CaSr$_{3}$N$_{2}$F$_{2}$ (space group #166) / GGA-PBEsol (remark: doubtful: the cell and its end members may not have kept one structure) / energy of mixing ΔE$_{mix}$ (reference states: Sr$_{2}$NF and Ca$_{2}$NF, both in space group Fd$\bar{3}$m): 14.77 meV/atom